| Crystal | Space group | Theory | Remark | Result |
|---|---|---|---|---|
| S₃Sn₂Zn | I4/mmm | rVV10 | - | lowest optical phonon at the zone centre (negative if imaginary) -133.1 cm⁻¹ |
| NiSi₃Ti | Cmmm | MACE-MPA-0 (machine-learned potential) | - | lowest optical phonon at the zone centre (negative if imaginary) 58.24 cm⁻¹ |
| I₆LaNaTl₂ | R3 | GGA-PBEsol | - | lowest optical phonon at the zone centre (negative if imaginary) 22.99 cm⁻¹ |
| Be₃Cd₂Te₅ | I4̄m2 | PET-OMat-S (machine-learned potential) | - | lowest optical phonon at the zone centre (negative if imaginary) 35.69 cm⁻¹ |
| AuPdSn₆ | R3̄ | GGA-PBEsol | - | lowest optical phonon at the zone centre (negative if imaginary) 34.12 cm⁻¹ |
| Hf₂O₈SiSn | P2/m | MACE-MPA-0 (machine-learned potential) | - | lowest optical phonon at the zone centre (negative if imaginary) -216.2 cm⁻¹ |
| NiSi₃Zr | Cmmm | GGA-PBEsol | - | lowest optical phonon at the zone centre (negative if imaginary) 85.02 cm⁻¹ |
| Ni₅Ru₄ | I4/mmm | SevenNet-l3i5 (machine-learned potential) | - | lowest optical phonon at the zone centre (negative if imaginary) 110.2 cm⁻¹ |
| Fe₂Mn₃Pd | P3m1 | PET-OMat-S (machine-learned potential) | not the ground state | lowest optical phonon at the zone centre (negative if imaginary) 73.26 cm⁻¹ |
| Pd2ZrPb3 | Fmm2 | r²SCAN | - | lowest optical phonon at the zone centre (negative if imaginary) 42.26 cm⁻¹ |
| LiLa2TaO6 | P21/c | GGA-PBEsol | - | lowest optical phonon at the zone centre (negative if imaginary) 63.54 cm⁻¹; mean electronic relative permittivity 4.826; long-wavelength refractive index (mean over directions) 2.197 |
| GePt₃Y | P4mm | MACE-MPA-0 (machine-learned potential) | - | lowest optical phonon at the zone centre (negative if imaginary) 66.33 cm⁻¹ |